* single gas-phase pair of neutral V and Xe atoms, zero of energy at infinitely separated atoms, lowest electronic state obtained: scalar-relativistic MP2 (remark: not checked against measurements) interatomic potential at 0.9 Å 272.6 eV, interatomic potential at 1 Å 182.1 eV, interatomic potential at 1.1 Å 120.8 eV, interatomic potential at 1.2 Å 81.52 eV, interatomic potential at 1.3 Å 55.32 eV, interatomic potential at 1.4 Å 38.06 eV
* single gas-phase pair of neutral V and Cr atoms, zero of energy at infinitely separated atoms, lowest electronic state obtained: scalar-relativistic MP2 (remark: not checked against measurements) interatomic potential at 0.6 Å 524.9 eV, interatomic potential at 0.7 Å 275.0 eV, interatomic potential at 0.8 Å 148.5 eV, interatomic potential at 0.9 Å 81.30 eV
* single gas-phase pair of neutral In and Sb atoms, zero of energy at infinitely separated atoms, lowest electronic state obtained: scalar-relativistic r2SCAN (remark: not checked against measurements) interatomic potential at 2.4 Å -1.102 eV, interatomic potential at 2.6 Å -1.530 eV
* single gas-phase pair of neutral P and Ca atoms, zero of energy at infinitely separated atoms, lowest electronic state obtained: scalar-relativistic ωB97M-V (remark: not checked against measurements) interatomic potential at 0.15 Å 10547.8 eV, interatomic potential at 0.2 Å 6049.4 eV, interatomic potential at 0.25 Å 3834.5 eV, interatomic potential at 0.3 Å 2644.2 eV, interatomic potential at 0.35 Å 1844.7 eV, interatomic potential at 0.4 Å 1302.4 eV
* single gas-phase pair of neutral Br and Tl atoms, zero of energy at infinitely separated atoms, lowest electronic state obtained: scalar-relativistic Hartree-Fock (remark: not checked against measurements) interatomic potential at 0.8 Å 643.8 eV, interatomic potential at 0.9 Å 397.5 eV, interatomic potential at 1 Å 248.7 eV
* single gas-phase pair of neutral Be and Pb atoms, zero of energy at infinitely separated atoms, lowest electronic state obtained: scalar-relativistic MP2 (remark: not checked against measurements; lacks spin-orbit coupling, which matters here) interatomic potential at 1.4 Å 11.05 eV, interatomic potential at 1.5 Å 7.406 eV, interatomic potential at 1.6 Å 4.415 eV, interatomic potential at 1.8 Å 1.181 eV, interatomic potential at 2 Å -0.329 eV
* single gas-phase pair of neutral Y and Lu atoms, zero of energy at infinitely separated atoms, lowest electronic state obtained: scalar-relativistic PBE0 (remark: not checked against measurements) interatomic potential at 1.4 Å 38.87 eV, interatomic potential at 1.5 Å 25.71 eV, interatomic potential at 1.6 Å 17.01 eV, interatomic potential at 1.8 Å 7.275 eV, interatomic potential at 2 Å 2.649 eV, interatomic potential at 2.2 Å 0.727 eV
* an isolated pair of neutral Sn and Hf atoms, lowest electronic state found, relative to the separate atoms: scalar-relativistic ωB97M-V (remark: not checked against measurements) interatomic potential at 0.4 Å 7992.1 eV, interatomic potential at 0.45 Å 5499.2 eV, interatomic potential at 0.5 Å 3892.5 eV, interatomic potential at 0.6 Å 2106.7 eV, interatomic potential at 0.7 Å 1205.6 eV, interatomic potential at 0.8 Å 708.5 eV
* neutral Xe atom interacting with a second neutral Xe atom in vacuum, zero of energy at infinitely separated atoms, lowest electronic state obtained: scalar-relativistic CCSD(T) (remark: the same calculation in r2SCAN missed its lab check on noble gases' repulsion below 80 eV) interatomic potential at 3.75 Å 0.064 eV, interatomic potential at 4 Å 0.010 eV
* single gas-phase pair of neutral Be and Cu atoms, zero of energy at infinitely separated atoms, lowest electronic state obtained: scalar-relativistic CCSD(T) (remark: not checked against measurements) interatomic potential at 0.8 Å 48.43 eV, interatomic potential at 0.9 Å 29.37 eV, interatomic potential at 1 Å 18.38 eV, interatomic potential at 1.1 Å 11.68 eV, interatomic potential at 1.2 Å 7.343 eV, interatomic potential at 1.3 Å 4.421 eV
* an isolated pair of neutral Se atoms, lowest electronic state found, relative to the separate atoms: scalar-relativistic MP2 (remark: not checked against measurements) interatomic potential at 0.7 Å 580.0 eV, interatomic potential at 0.8 Å 336.7 eV, interatomic potential at 0.9 Å 206.8 eV, interatomic potential at 1 Å 132.1 eV, interatomic potential at 1.1 Å 85.63 eV, interatomic potential at 1.2 Å 55.15 eV
* single gas-phase pair of neutral He and Mn atoms, zero of energy at infinitely separated atoms, lowest electronic state obtained: scalar-relativistic LDA (remark: not checked against measurements) interatomic potential at 0.6 Å 71.20 eV, interatomic potential at 0.7 Å 43.58 eV, interatomic potential at 0.8 Å 27.25 eV, interatomic potential at 0.9 Å 16.94 eV, interatomic potential at 1 Å 10.59 eV, interatomic potential at 1.1 Å 6.766 eV
* single gas-phase pair of neutral O and Ta atoms, zero of energy at infinitely separated atoms, lowest electronic state obtained: scalar-relativistic Hartree-Fock (remark: not checked against measurements; lacks spin-orbit coupling, which matters here) interatomic potential at 1.4 Å -0.274 eV, interatomic potential at 1.5 Å -2.781 eV
* single gas-phase pair of neutral H and Pt atoms, zero of energy at infinitely separated atoms, lowest electronic state obtained: scalar-relativistic ωB97M-V (remark: not checked against measurements; lacks spin-orbit coupling, which matters here) interatomic potential at 1 Å 4.256 eV, interatomic potential at 1.1 Å 0.577 eV, interatomic potential at 1.2 Å -1.564 eV, interatomic potential at 1.3 Å -2.742 eV
* single gas-phase pair of neutral Ga and Br atoms, zero of energy at infinitely separated atoms, lowest electronic state obtained: scalar-relativistic PBE0 (remark: not checked against measurements) interatomic potential at 0.6 Å 972.7 eV, interatomic potential at 0.7 Å 554.5 eV, interatomic potential at 0.8 Å 314.2 eV, interatomic potential at 0.9 Å 187.0 eV, interatomic potential at 1 Å 116.1 eV, interatomic potential at 1.1 Å 73.88 eV
* single gas-phase pair of neutral V and Pt atoms, zero of energy at infinitely separated atoms, lowest electronic state obtained: scalar-relativistic MP2 (remark: not checked against measurements; lacks spin-orbit coupling, which matters here; far from CCSD(T), as second order isn't enough) interatomic potential at 1.4 Å 13.50 eV, interatomic potential at 1.5 Å 5.332 eV, interatomic potential at 1.6 Å 0.576 eV
* single gas-phase pair of neutral Pt and Au atoms, zero of energy at infinitely separated atoms, lowest electronic state obtained: scalar-relativistic PBE0 (remark: not checked against measurements; lacks spin-orbit coupling, which matters here) interatomic potential at 2 Å 0.845 eV, interatomic potential at 2.2 Å -1.533 eV, interatomic potential at 2.4 Å -2.205 eV
* single gas-phase pair of neutral Sc and Rh atoms, zero of energy at infinitely separated atoms, lowest electronic state obtained: scalar-relativistic PBE0 (remark: not checked against measurements) interatomic potential at 1.2 Å 34.85 eV, interatomic potential at 1.3 Å 18.61 eV, interatomic potential at 1.4 Å 8.562 eV, interatomic potential at 1.5 Å 2.502 eV, interatomic potential at 1.6 Å -1.024 eV, interatomic potential at 1.8 Å -3.936 eV
* single gas-phase pair of neutral Co and Nb atoms, zero of energy at infinitely separated atoms, lowest electronic state obtained: scalar-relativistic LDA (remark: not checked against measurements) interatomic potential at 0.25 Å 11183.9 eV, interatomic potential at 0.3 Å 7244.8 eV, interatomic potential at 0.35 Å 4830.5 eV, interatomic potential at 0.4 Å 3363.6 eV, interatomic potential at 0.45 Å 2399.0 eV, interatomic potential at 0.5 Å 1748.4 eV
* single gas-phase pair of neutral Kr and Nb atoms, zero of energy at infinitely separated atoms, lowest electronic state obtained: scalar-relativistic MP2 (remark: not checked against measurements) interatomic potential at 0.4 Å 4323.7 eV, interatomic potential at 0.45 Å 3158.6 eV, interatomic potential at 0.5 Å 2272.3 eV, interatomic potential at 0.6 Å 1223.0 eV, interatomic potential at 0.7 Å 721.5 eV, interatomic potential at 0.8 Å 454.9 eV
* an isolated pair of neutral Sc and Cs atoms, lowest electronic state found, relative to the separate atoms: scalar-relativistic r2SCAN (remark: not checked against measurements) interatomic potential at 2 Å 5.322 eV, interatomic potential at 2.2 Å 2.435 eV, interatomic potential at 2.4 Å 0.999 eV, interatomic potential at 2.6 Å 0.262 eV, interatomic potential at 2.8 Å -0.149 eV, interatomic potential at 3 Å -0.386 eV
* an isolated pair of neutral Se and Ba atoms, lowest electronic state found, relative to the separate atoms: scalar-relativistic ωB97M-V (remark: not checked against measurements) interatomic potential at 1.3 Å 74.51 eV, interatomic potential at 1.4 Å 50.83 eV, interatomic potential at 1.5 Å 34.10 eV, interatomic potential at 1.6 Å 22.58 eV, interatomic potential at 1.8 Å 8.885 eV, interatomic potential at 2 Å 1.873 eV
* single gas-phase pair of neutral Sn and I atoms, zero of energy at infinitely separated atoms, lowest electronic state obtained: scalar-relativistic CCSD(T) (remark: not checked against measurements) interatomic potential at 0.9 Å 489.2 eV, interatomic potential at 1 Å 310.9 eV, interatomic potential at 1.1 Å 199.9 eV, interatomic potential at 1.2 Å 131.1 eV, interatomic potential at 1.3 Å 87.56 eV, interatomic potential at 1.4 Å 59.19 eV
* single gas-phase pair of neutral Ne and Fe atoms, zero of energy at infinitely separated atoms, lowest electronic state obtained: scalar-relativistic ωB97M-V (remark: not checked against measurements) interatomic potential at 0.15 Å 9016.4 eV, interatomic potential at 0.2 Å 5122.2 eV, interatomic potential at 0.25 Å 3199.1 eV, interatomic potential at 0.3 Å 2153.5 eV, interatomic potential at 0.35 Å 1500.4 eV, interatomic potential at 0.4 Å 1030.8 eV